Computed values

crystal	symmetry	case	theory	result
K2CdGe2F12	No. 81	gap: G0W0, wavelength: 193, thickness: 500	r2SCAN with independent particles and G0W0's gap, at long wavelengths	index of refraction n(λ → ∞) at the independent-particle level 1.36; long-wavelength birefringence in the independent-particle approximation 0.002
Nb2FeC	No. 194	-	DFT (r2SCAN)	square root of the Fermi-surface average of v_F² 3.41 10⁵ m/s
Bi2Ti2PoS4	No. 187	-	r2SCAN+D4	ρ 6.44 g/cc; decomposition energy ΔEd (compound minus competing phases) 94 meV per atom; DOS at EF 0.45 per eV per atom
Sr3CaSn16	Imm2	-	PBEsol, quasi-harmonic to first order	mean linear thermal expansivity at 300 K calculated with the PBEsol functional 21.4 ×10⁻⁶ K⁻¹; thermodynamic Gruneisen parameter γth from PBEsol at T = 300 K 1.94; thermal pressure coefficient αK_T at 300 K (PBEsol) 2.89 MPa/K
Cs2NiF6	No. 225	-	r2SCAN+U	volume per atom 19.5 Å³/atom
NaGaI4	No. 82	-	G0W0 with spin-orbit coupling	calculated E_gap 4.80 eV
YAl2Si2	No. 164	-	isotropic Eliashberg theory in PBEsol	isotropic Eliashberg Tc 0.0 K
LiGa3Sb2Se2	No. 115	-	DFT (r2SCAN)	electron density-of-states effective mass 0.07 mₑ; minimum directional electron effective mass 0.07 mₑ; heaviest principal electron mass 0.11 mₑ; energy of the next band above the CBM at the same k-point, relative to the CBM 1.40 eV; hole density-of-states effective mass 1.26 mₑ; mh* along the lightest direction 0.30 mₑ